r2SCAN gives antifluorite dimagnesium silicide (+1% biaxial strain in the (110) plane) an elastic strain energy of 1.834 meV/atom and a direction-averaged in-plane stress σ<sub>ip</sub> (positive for tension) of 1.369 GPa.
GFN1-xTB (tight binding) predicts that zinc-blende GaP (F-43m) (-2.4% biaxial strain in the (001) plane) has an elastic strain energy of 9.146 meV/atom and a direction-averaged in-plane stress σ<sub>ip</sub> (positive for tension) of -2.805 GPa.
PET-MAD-S 1.6 (machine-learned potential) gives rock-salt barium monoselenide (Fm-3m, cubic) (+1% biaxial strain in the (001) plane) an elastic strain energy of 2.227 meV/atom and a direction-averaged in-plane stress σ<sub>ip</sub> (positive for tension) of 0.934 GPa.
PBE gives Si2CSn (Fmm2) (+2% uniaxial strain along [001]) an elastic strain energy of 3.343 meV/atom and a uniaxial stress σ (positive in tension) of 2.856 GPa.
r2SCAN gives zinc-blende ZnTe (+1.6% biaxial strain in the (001) plane, other dimensions held) an elastic strain energy of 4.988 meV/atom and a direction-averaged in-plane stress σ<sub>ip</sub> (positive for tension) of 1.621 GPa.
PBEsol gives LiBGeO<sub>4</sub> (I-4, tetragonal) (-0.8% biaxial strain in the (001) plane) an elastic strain energy of 0.684 meV/atom and a direction-averaged in-plane stress σ<sub>ip</sub> (positive for tension) of -1.047 GPa.
PET-OMat-S (machine-learned potential) gives zinc-blende ZnS (F-43m) (+3% biaxial strain in the (001) plane, other dimensions held) an elastic strain energy of 16.26 meV/atom and a direction-averaged in-plane stress σ<sub>ip</sub> (positive for tension) of 4.023 GPa.
EAM (force field) predicts that B2 MgAg (+0.8% biaxial strain in the (110) plane) has an elastic strain energy of 1.026 meV/atom and a direction-averaged in-plane stress σ<sub>ip</sub> (positive for tension) of 1.024 GPa.
PBEsol gives antifluorite Na2S (Fm-3m) (+3% biaxial strain in the (110) plane, other dimensions held) an elastic strain energy of 7.718 meV/atom and a direction-averaged in-plane stress σ<sub>ip</sub> (positive for tension) of 1.861 GPa.
GFN1-xTB (tight binding) gives face-centered cubic platinum (-1.2% biaxial strain in the (001) plane) an elastic strain energy of 0.893 meV/atom and a direction-averaged in-plane stress σ<sub>ip</sub> (positive for tension) of -0.762 GPa.
Tersoff (force field) predicts that wurtzite zinc(II) oxide (-1% uniaxial strain along [0001]) has an elastic strain energy of 0.543 meV/atom and a uniaxial stress σ (positive in tension) of -1.468 GPa.
r2SCAN gives titanium diantimonide (I4/mcm, tetragonal) (+1.5% biaxial strain in the (001) plane) an elastic strain energy of 5.715 meV/atom and a direction-averaged in-plane stress σ<sub>ip</sub> (positive for tension) of 2.684 GPa.
GFN1-xTB (tight binding) gives carbon (R-3m, rhombohedral) (-3% biaxial strain in the (0001) plane) an elastic strain energy of 78.84 meV/atom and a direction-averaged in-plane stress σ<sub>ip</sub> (positive for tension) of -51.71 GPa.
PET-OMAD-S (machine-learned potential) predicts that rock-salt HfC (Fm-3m) (-1.5% uniaxial strain along [001]) has an elastic strain energy of 4.367 meV/atom and a uniaxial stress σ (positive in tension) of -7.847 GPa.
PET-OMat-S (machine-learned potential) predicts that 9R metallic lithium (R-3m, rhombohedral) (+3.38% shear strain between [11-20] and [0001]) has an elastic strain energy of 0.291 meV/atom and a shearing stress of 0.122 GPa.
CHGNet 0.3.0+D3(BJ) (machine-learned potential) gives cubic lithium iodide (+1.5% biaxial strain in the (001) plane, other dimensions held) an elastic strain energy of 1.532 meV/atom and a direction-averaged in-plane stress σ<sub>ip</sub> (positive for tension) of 0.597 GPa.
GFN1-xTB (tight binding) gives Al<sub>3</sub>PAs<sub>2</sub> (P3m1, trigonal) (-2% biaxial strain in the (10-10) plane) an elastic strain energy of 6.763 meV/atom and a direction-averaged in-plane stress σ<sub>ip</sub> (positive for tension) of -2.557 GPa.
PET-OMat-S (machine-learned potential) predicts that fcc iridium (Fm-3m, cubic) (+4.5% shear strain between [001] and [110]) has an elastic strain energy of 23.22 meV/atom and a shearing stress of 11.40 GPa.
GFN1-xTB (tight binding) gives B1 titanium monocarbide (+0.8% biaxial strain in the (110) plane) an elastic strain energy of 2.012 meV/atom and a direction-averaged in-plane stress σ<sub>ip</sub> (positive for tension) of 3.849 GPa.
SevenNet-0 (machine-learned potential) gives body-centered cubic elemental rubidium (-1.6% biaxial strain in the (001) plane) (remark: doubtful: the cell may not be fully relaxed) an elastic strain energy of 0.000 meV/atom and a direction-averaged in-plane stress σ<sub>ip</sub> (positive for tension) of 0.000 GPa.
MACE-MPA-0 (machine-learned potential) gives magnesium carbodiimide (R-3m, rhombohedral) (-1.2% biaxial strain in the (0001) plane) an elastic strain energy of 2.350 meV/atom and a direction-averaged in-plane stress σ<sub>ip</sub> (positive for tension) of -2.769 GPa.
rigid-ion Morse (force field) predicts that Mg<sub>2</sub>ZnO<sub>3</sub> (I4/mmm, tetragonal) (+2.25% biaxial strain in the (001) plane, other dimensions held) has an elastic strain energy of 11.02 meV/atom and a direction-averaged in-plane stress σ<sub>ip</sub> (positive for tension) of 7.786 GPa.
PET-MAD-S 1.6 (machine-learned potential) predicts that fluorite-type CoSi2 (Fm-3m) (-0.75% uniaxial strain along [001]) has an elastic strain energy of 0.305 meV/atom and a uniaxial stress σ (positive in tension) of -0.933 GPa.
Tersoff (force field) gives wurtzite carborundum (+0.8% biaxial strain in the (0001) plane) an elastic strain energy of 2.412 meV/atom and a direction-averaged in-plane stress σ<sub>ip</sub> (positive for tension) of 4.597 GPa.
MEAM (force field) predicts that wurtzite aluminium nitride (P6<sub>3</sub>mc, hexagonal) (-0.75% uniaxial strain along [11-20]) has an elastic strain energy of 0.352 meV/atom and a uniaxial stress σ (positive in tension) of -1.476 GPa.
PBE gives zinc-blende AlAs (F-43m) (-0.75% biaxial strain in the (110) plane) an elastic strain energy of 1.229 meV/atom and a direction-averaged in-plane stress σ<sub>ip</sub> (positive for tension) of -1.086 GPa.
PET-MAD-S 1.6 (machine-learned potential) gives B2AsSb (P-4m2) (+3.6% biaxial strain in the (001) plane) an elastic strain energy of 28.39 meV/atom and a direction-averaged in-plane stress σ<sub>ip</sub> (positive for tension) of 7.599 GPa.
PBE+D3 predicts that SrGaSnH (P3m1, trigonal) (+3% uniaxial strain along [0001]) has an elastic strain energy of 2.885 meV/atom and a uniaxial stress σ (positive in tension) of 1.385 GPa.
WC predicts that SiGe (P-6m2, hexagonal) (-1.2% biaxial strain in the (10-10) plane) has an elastic strain energy of 3.773 meV/atom and a direction-averaged in-plane stress σ<sub>ip</sub> (positive for tension) of -2.370 GPa.
LDA predicts that O3-NaCoO2 (R-3m) (+1% biaxial strain in the (0001) plane, other dimensions held) has an elastic strain energy of 2.562 meV/atom and a direction-averaged in-plane stress σ<sub>ip</sub> (positive for tension) of 4.517 GPa.
PBE gives α-germanium monotelluride (R3m, rhombohedral) (+2.4% biaxial strain in the (0001) plane) an elastic strain energy of 8.113 meV/atom and a direction-averaged in-plane stress σ<sub>ip</sub> (positive for tension) of 1.988 GPa.
MACE-MPA-0 (machine-learned potential) predicts that ScInN<sub>2</sub> (P3m1, trigonal) (+2.4% biaxial strain in the (0001) plane) has an elastic strain energy of 10.19 meV/atom and a direction-averaged in-plane stress σ<sub>ip</sub> (positive for tension) of 4.115 GPa.